First-principles data

a mean-field microkinetic model on optB88-vdW//rev-vdW-DF2 (worse than guessing on published processes) predicts that the RhH(PF3)4/HCOOH thermal ALD process for Rh on Rh(111) (doses: 10 Pa for 2 s then 100 Pa for 10 s, with 5 s purges) (remark: this model missed its lab check; no growth of Rh, with solid Rh2P favoured; that may be false, as this functional puts deposition too far uphill; the precursor alone deposits more if its residues can form a compound) has a net growth per cycle (GPC) of Rh at 300 °C of 0.072 atoms/nm² and a net growth per cycle (GPC) of Rh at 400 °C of 0.098 atoms/nm².